First-principles data

Compound & Space group & Case & Functional & Remark & Result \\
\hline
cassiterite (SnO₂) & - & substitutional nickel impurity at the tin site & r2SCAN with HSE06 band edges & a further charge may be stable; a charge may not be stable; this method missed its lab check & lowest stable defect charge state -2 e \\
gaseous HfH3Cl & - & name: chlorotrihydridohafnium & B2GP-PLYP-D3(BJ)//ωB97X-D3(BJ) & not checked against measurements & IE_v 11.09 eV; adiabatic ionisation potential (AIP) for forming the rearranged cation 8.93 eV; EA (vertical) 0.39 eV; electron affinity (adiabatic) 0.60 eV; vertical detachment energy of the anion 1.12 eV \\
gas-phase reaction BiH3 → BiH + H2 & - & - & transition-state theory on PBE0-D3(BJ) & not checked against measurements; the products need a change of spin & log10 of the first-order rate coefficient at the high-pressure limit, in s⁻¹, at 200 °C 1.9; log10 of the first-order rate coefficient at the high-pressure limit, in s⁻¹, at 300 °C 4.0; log10 of the first-order rate coefficient at the high-pressure limit, in s⁻¹, at 400 °C 5.4 \\
zinc-blende GaAs & F-43m & nitrogen interstitial, charge -1, atom: N with 1 As at 1.84 Å and 2 Ga at 1.87 to 1.91 Å, part of the defect & HSE06 ΔSCF on r2SCAN geometries & such values missed their lab check; one k-point can split like atoms by about 0.3 eV & N 1s XPS chemical shift vs. N on the As site (q = 0) -1.99 eV \\